{"compound": "ordered MoSe0.5Te1.5", "space_group": "P3m1, trigonal", "system": "at 1 gigapascals", "method": "rev-vdW-DF2", "theoretical E_g [eV]": 0.48}